## Co3Ni7 (C2/m)
r2SCAN results
states at the Fermi level: 0.89 per eV per atom

## SrLa3Pd8 (R3m)
r2SCAN results
states at the Fermi level: 0.45 per eV per atom

## Pd3AuBi (P2_1/m)
r2SCAN results
states at the Fermi level: 0.43 per eV per atom

## SrPt4Si4 (I4/m)
r2SCAN results
states at the Fermi level: 0.19 per eV per atom

## Y3RhPt2Sn3 (P-62m)
r2SCAN results
states at the Fermi level: 0.39 per eV per atom

## Ba4GaSb (Pnma)
r2SCAN results
states at the Fermi level: 0.10 per eV per atom

## Ta2PdSe2S4 (C2/m)
r²SCAN+rVV10 results
states at the Fermi level: 0.15 per eV per atom

## RhV3Te8 (C2/m)
r²SCAN+rVV10 results
states at the Fermi level: 0.37 per eV per atom

## Sc2ZrNbN4 (P2/m)
r2SCAN results
states at the Fermi level: 0.33 per eV per atom

## Sc6Sb5As (C2/m)
r2SCAN results
states at the Fermi level: 0.14 per eV per atom

## V2Ni3Pt (Pmm2)
r2SCAN results
states at the Fermi level: 0.74 per eV per atom

## Pd4PtAgAu2 (P4/mmm)
r2SCAN results
states at the Fermi level: 0.82 per eV per atom

## Dy4RhCd (F-43m)
r2SCAN results
states at the Fermi level: 0.74 per eV per atom

## ThGeS (I4/mmm)
r2SCAN results
states at the Fermi level: 0.22 per eV per atom

## Cs2Cd3ScF12 (R-3m)
r2SCAN results
states at the Fermi level: 0.12 per eV per atom

## Ba2Au3Zn6 (P-62m)
r2SCAN results
states at the Fermi level: 0.47 per eV per atom